Computed values

## alpha-Al2O3, Mg_Al–Ga_Al center, charge 0, spin 1/2, about C1 symmetry, nucleus: Ga with 5 O at 1.84 to 2.08 Å, part of the defect, 2.33 Å from the atom with the most spin
DD-PBE0 on HSE06 geometries results
remark: the isotropic part lacks core polarization
A_iso(⁶⁹Ga): -68.1 MHz
axial hyperfine coupling constant b of ⁶⁹Ga (with A∥ = a + 2b): 2.14 MHz

## bare Cu(100) substrate, ordered monolayer of the amine C6H7N (R-NH2 → RNH2*, R = phenyl), surface density 4.51 molecules per nm², 2 in each cell
rev-vdW-DF2 results
remark: not checked against measurements; not every molecule is bonded to the surface
energy of reaction per attached molecule starting from the unfunctionalised substrate and the gas (negative if downhill): -0.90 eV
area-normalised energy of reaction between the uncoated substrate and the vapour (negative when exothermic): -4.1 eV/nm²

## β-Si3N4(0001) terminated with 6.0 NH2 and 6.0 NH groups per nm², reaction N-H* + SiMe4 → N-SiMe3* + CH4 (first ligand exchange), 1.50 nm² supercell
HSE06-D3(BJ)//r2SCAN+rVV10 results
theoretical thin-slab Eg including surface states prior to reaction: 4.14 eV
top of the slab's occupied states referenced to vacuum before the step: -4.87 eV
lowest unoccupied orbital energy of the unreacted slab on the vacuum scale: -0.73 eV
theoretical E_LUMO − E_HOMO of the thin slab in the TS configuration (surface states counted): 4.03 eV
theoretical thin-slab band gap with surface states for the product surface after any gaseous product has desorbed: 4.24 eV
E_HOMO (slab, vs. vacuum, after reaction, any gas product removed): -5.05 eV

## interstitially incorporated Rh in amorphous Na2Si2O5, q = +1, midgap Fermi level, mean over the most stable site in each supercell
r2SCAN results
remark: not checked against measurements; a learned potential made the glass
solution energy with respect to elemental bulk Rh: 2.34 eV
solution energy relative to a free Rh atom: -3.06 eV

## orthorhombic HfO2 (Pca2_1, #29), point defect Zr_Hf, spin-polarized, total moment 0 μB at charge state 0 and 1 μB at charge state -1
DD-r2SCAN results
remark: from an extrapolated curve; such barriers missed their lab check, and real ones can be far lower
classical electron trapping barrier from configuration-coordinate potential energy curves, defect charge 0 before capture: 0.00 eV
Marcus-theory energy barrier to electron capture, initial charge 0: 0.01 eV

## reaction Ir(hfac)(CO)2* → Ir(CO)2* + hfac* on Ir(211) precovered with 5.5 CH3 per nm², 1.82 nm² cell, hfac: hexafluoroacetylacetonate
harmonic transition-state theory on rev-vdW-DF2 results
remark: this method missed its lab check on clean surfaces' barriers; may be too fast, as any rise to the separated fragments isn't counted
base-10 logarithm of the forward reaction rate constant in s⁻¹ at 200 °C: 8.0
base-10 logarithm of the forward reaction rate constant in s⁻¹ at 300 °C: 8.9
base-10 logarithm of the forward reaction rate constant in s⁻¹ at 400 °C: 9.5
common logarithm of the reaction probability per surface collision from the gas phase at 300 °C, layer blocking not included: 0.0

## 4H-SiC, Be_Si–Al_Si center, 4H polytype, charge -1, spin 1, on the hexagonal site of Si and the hexagonal site of Si, about C1 symmetry
DD-PBE0 on HSE06 geometries results
remark: such values missed their lab check; the ground state is unsure; not corrected for spin contamination
axial ZFS DSS from the spin-spin interaction alone: 2172 MHz
magnitude of the spin-spin contribution to the fine-structure parameter E: 237 MHz

## unfunctionalized RuAl(110), ordered monolayer of the thiol C6H5F9S (R-SH → RS* + ½ H2, R = 1H,1H,2H,2H-perfluorohexyl), surface density 3.19 molecules per nm², 2 in each cell
rev-vdW-DF2 results
remark: this kind of calculation missed its lab check; r2SCAN+rVV10's magnetism here may be an artefact
monolayer thickness (top atom of the uncoated surface to top atom of the molecules, excluding H): 8.5 angstrom